Computed values

compound & system & functional & remark & B 2p share of the extra electron's orbital in the relaxed anion [%] & B 2s share of the extra electron's orbital in the relaxed anion [%] & Cl 3p share of the extra electron's orbital in the relaxed anion [%] & N 2p share of the extra electron's orbital in the relaxed anion [%] & share of the extra electron's orbital in the relaxed anion that lies outside the free atoms' occupied shells [%] & root-mean-square radius of the extra electron's orbital in the relaxed anion [Å] \\
\hline
gaseous BCl2(NH2) & name: aminodichloroborane & ωB97M-V//ωB97X-D3(BJ) & the ion is at best metastable & 34 & 19 & 14 & 11 & 21 & 2.2 \\